## MgPtCu4 in F-43m, cubic
MS1 results
density of states within about 0.2 eV of the Fermi energy: 0.362 states/eV per atom

## AgAuS2 in C2/m, monoclinic, uniaxial strain ∥ [100]: -1%
PBEsol+D3 results
density of states within about 0.2 eV of the Fermi energy: 0.136 states/eV per atom

## TiRh2Al in Fm-3m, cubic
DFT-HSE06 results
density of states within about 0.2 eV of the Fermi energy: 0.527 states/eV per atom
avg. Fermi velocity vF: 3.870 10⁵ m/s

## V3Al in P4/mmm, tetragonal
DFT-PBEsol results
density of states within about 0.2 eV of the Fermi energy: 0.725 states/eV per atom
avg. Fermi velocity vF: 2.840 10⁵ m/s

## orthorhombic ruthenium diboride
DFT-HSE06 results
density of states within about 0.2 eV of the Fermi energy: 0.119 states/eV per atom

## rock-salt ScSe in Fm-3m
vdW-DF-cx results
density of states within about 0.2 eV of the Fermi energy: 0.610 states/eV per atom
avg. Fermi velocity vF: 6.520 10⁵ m/s
relative energy vs. the P63/mmc polymorph: 36.30 meV per atom

## TaVNbRu in P4mm, tetragonal, cell parameters taken from TaVMoRu
optB88-vdW results
density of states within about 0.2 eV of the Fermi energy: 0.695 states/eV per atom
avg. Fermi velocity vF: 4.037 10⁵ m/s

## Ru3Co2Al5 in P2/m, monoclinic
DFT-r2SCAN results
density of states within about 0.2 eV of the Fermi energy: 0.602 states/eV per atom

## hafnium tin carbide MAX phase
DFT (LDA) results
density of states within about 0.2 eV of the Fermi energy: 0.372 states/eV per atom

## V2Ni3 in I4/mmm, tetragonal
DFT (LDA) results
density of states within about 0.2 eV of the Fermi energy: 0.968 states/eV per atom

## Ag3Au3O4 in R-3m, rhombohedral
PBEsol+SOC results
density of states within about 0.2 eV of the Fermi energy: 0.705 states/eV per atom

## MoCr8 in I4/mmm, tetragonal
WC results
density of states within about 0.2 eV of the Fermi energy: 0.697 states/eV per atom